FePtO3 (Cmcm), at 4 GPa; DFT-r2SCAN; DOS near E$_{F}$ (about ±0.2 eV): 0.514 states/eV per atom; degree of spin polarisation around E$_{F}$: -99.86 %; max. atomic spin moment m$_{s}$: 3.806 Bohr magnetons